First-principles data

antipolar orthorhombic (Pbca) Hf0.5Zr0.5O2 with Sn on 6.25% of the cation sites, clamped to the polar phase's (001) plane at +2% biaxial strain, in its own lowest orientation, one quasi-random Hf15Zr15Sn2O64 cell by PBEsol (remark: not checked against measurements) → calculated band gap (counting any defect levels) 3.61 eV
zinc-blende Al0.67Sc0.33N co-doped with 8.33% Zn on the cation sublattice and 8.33% O on the anion sublattice, zero external stress, random alloy modelled by one Al28Sc16Zn4N44O4 SQS by r2SCAN+rVV10 (remark: the same calculation in HSE06 missed its lab check) → calculated band gap (counting any defect levels) 2.94 eV
polar Pca2₁ phase of Hf0.5Zr0.5O2 with 18.8 cat.% Tb and compensating vacancies on 4.69% of O sites, zero external stress, random alloy modelled by one Hf13Zr13Tb6O61 SQS by HSE06 (remark: not checked against measurements; the polar phase is strongly distorted; a more distorted form of the stress-free polar phase is lower) → lattice constant a 5.260 Å, lattice constant b 5.141 Å, lattice constant c 5.154 Å
monoclinic zirconium dioxide, F-Y pair (F_{O}–Y_{Zr}), charge -1, spin 1/2, on the O site with 3 Zr at a mean 2.09 Å, about C1 symmetry, nucleus: Zr with 7 O at 2.05 to 2.30 Å, 3.31 Å from the atom with the most spin by DD-PBE0 on HSE06 geometries → net spin on the atom (in its Voronoi cell) 0.064 electrons